Computed values

| Formula | Space group | Case | Method | Result |
|---|---|---|---|---|
| ZnSc2O4 spinel | - | - | DFT (LDA) | ρ_calc 4.546 g cm⁻³; avg. NN distance r_NN 2.018 Å; unit cell dimension a 8.621 Å; mean distance d_avg of the 6 nearest atoms from the Sc site 2.086 Å |
| beta-LiAl | Fd-3m | -1.5% biaxial strain in the (001) plane | revPBE | DOS near E_F (about ±0.2 eV) 0.180 states/eV per atom; ⟨v_F⟩ 5.615 10⁵ m/s; E(ε) − E(0) 1.651 meV/atom; average in-plane stress (σ_xx + σ_yy)/2 (tensile > 0) -1.210 GPa |